{"formula": "UAu4Al", "sg": "F-43m", "xc": "rVV10", "total magnetic moment per atom [μB/atom]": 0.49}
{"formula": "Sb2AsSe2", "sg": "C2/m", "xc": "r2SCAN+D3(BJ)", "E_form [eV/atom]": -0.20}
{"formula": "CaZrSeO6", "sg": "P312", "case": "(11-20) in-plane biaxial strain of +1.6%", "xc": "M06", "calculated lowest direct bandgap [eV]": 4.829}
{"formula": "Sr2HfFeO6", "sg": "Fm-3m", "xc": "DFT-LDA", "total magnetic moment per atom [μB/atom]": 0.20}
{"formula": "Ru2TaVO8", "sg": "Imm2", "case": "(010) in-plane biaxial strain of -1.2%", "xc": "r2SCAN+SOC", "DOS within ~0.4 eV of EF [states/eV per atom]": 0.416}
{"formula": "PbCdSnTe3", "sg": "P3m1", "xc": "DFT (r2SCAN)", "atomic volume [Å3/atom]": 31.7}
{"formula": "AlB2-type CrB2", "sg": "P6/mmm", "xc": "DFT (PBEsol)", "total magnetic moment per atom [μB/atom]": 0.00}
{"formula": "TaNb6", "sg": "I4/mmm", "case": "+0.8% biaxial strain in the (001) plane", "xc": "DFT (PBEsol)", "DOS within ~0.2 eV of EF [states/eV per atom]": 1.514, "energy difference ΔE with respect to the unstrained lattice [meV/atom]": 1.519, "mean in-plane stress (negative in compression) [GPa]": 1.569}
{"formula": "Ge2Te2Se", "sg": "Cmc21", "xc": "vdW-DF2", "DOS within ~0.2 eV of EF [states/eV per atom]": 0.463}
{"formula": "Ba3Ca3CdAu4", "sg": "Cm", "xc": "DFT (r2SCAN)", "E_form [eV/atom]": -0.64}
{"formula": "FeWO4Cl", "sg": "Pmmn", "case": "AFM ↑↓↑↓", "xc": "rev-vdW-DF2", "average nearest-neighbor distance [Å]": 1.877}
{"formula": "Ti2ZrC", "sg": "P63/mmc", "case": "at the lattice parameters of Ti2AlC", "xc": "PET-OMat-S (machine-learned potential)", "elastic constant C44 [GPa]": 48.40, "VRH Poisson's ratio": 0.362, "polycrystalline P-wave velocity [km/s]": 6.534, "polycrystalline transverse sound velocity [km/s]": 3.041, "Debye characteristic temperature from elastic data [K]": 423.1}